Computed values

Task: estimate the optB86b-vdW result for orthorhombic Ba2Ni2SnSbGe4 (No. 38) (keeping the Ba2Pt2SnSbGe4 lattice).
Answer: average DOS within approximately ±0.2 eV of the Fermi level 0.400 states/eV per atom

Task: estimate the PBEsol result for Ba2Au2Sn (Immm) (+3% biaxial strain in the (100) plane).
Answer: average DOS within approximately ±0.2 eV of the Fermi level 0.391 states/eV per atom and direction-averaged in-plane stress σip (positive for tension) 1.706 GPa

Q: What does vdW-DF-cx give for orthorhombic Zr2AuGa (No. 25)?
A: The average DOS within approximately ±0.2 eV of the Fermi level is 0.711 states/eV per atom and the ⟨vF⟩ is 3.193 10⁵ m/s.

Q: What does LDA give for tetragonal YAg2Si2 (No. 139)?
A: The average DOS within approximately ±0.2 eV of the Fermi level is 0.205 states/eV per atom.

Task: estimate the HSE06 result for cubic Mo6AlGe (No. 200).
Answer: average DOS within approximately ±0.2 eV of the Fermi level 0.450 states/eV per atom

Task: estimate the r²SCAN+D3(BJ)-ATM result for A15 niobium-three-tin.
Answer: average DOS within approximately ±0.2 eV of the Fermi level 1.375 states/eV per atom

Q: What does PBEsol give for monoclinic ZnPt2Si2 (No. 12)?
A: The average DOS within approximately ±0.2 eV of the Fermi level is 0.283 states/eV per atom, the G_Hill is 60.74 GPa, the polycrystalline Young's modulus (Hill) is 161.9 GPa, the Poisson's ratio (Hill) is 0.333, the isotropic aggregate VP is 4.760 km/s and the polycrystalline transverse sound velocity is 2.382 km/s.

Q: What does optB88-vdW give for orthorhombic Nb3MoRu2 (No. 65)?
A: The average DOS within approximately ±0.2 eV of the Fermi level is 0.807 states/eV per atom.

Task: estimate the r2SCAN result for trigonal SrAu2AgZn2 (No. 164).
Answer: average DOS within approximately ±0.2 eV of the Fermi level 0.343 states/eV per atom, direction-averaged ωp 5.564 eV, unscreened plasma energy in the basal plane 6.300 eV, c-axis Drude plasma frequency 3.671 eV, (ρλ)_avg over directions 14.13 10⁻¹⁶ Ω m² and ab-plane ρ × λ 11.43 10⁻¹⁶ Ω m²

Task: estimate the rev-vdW-DF2 result for tetragonal MnPt8 (No. 139).
Answer: average DOS within approximately ±0.2 eV of the Fermi level 1.238 states/eV per atom, spin polarization near EF 26.33 % and highest spin moment of any atom 3.600 Bohr magnetons

Q: What does MS-B86bl give for tetragonal EuMnCoP2 (No. 119)?
A: The average DOS within approximately ±0.2 eV of the Fermi level is 0.734 states/eV per atom, the spin polarization near EF is 46.36 % and the highest spin moment of any atom is 6.478 Bohr magnetons.

Q: What does MS-PBEl give for monoclinic Ta4CN (No. 12)?
A: The average DOS within approximately ±0.2 eV of the Fermi level is 0.373 states/eV per atom.